Calculated properties

With r2SCAN ΔSCF on r2SCAN+rVV10 geometries, we obtain for a surface Hf atom (bonded to 5 O and N, and to O of the adsorbate; 1.1 Å below the adsorbate-free surface's top heavy atom) beside intact adsorbed hexafluoroacetylacetone (enol) on aminated monoclinic HfO2(001) slab with 3.8 NH2 and 3.8 OH per nm², both in bridge sites (coverage 0.95 per nm²) (remark: its lab check passed, but had no case like this; the surface is metastable, as it has a lower form; at best metastable, as a reacted form is lower; a bond of the surface opens; less sure for a transition metal in a compound) a ΔBE(Hf 4f7/2) vs. the substrate peak of -0.11 eV, an initial-state component of the Hf 4f7/2 binding energy shift with respect to the substrate line of -0.24 eV and a Hf 4f7/2 XPS shift due to final-state effects, measured from the substrate's own peak of 0.13 eV.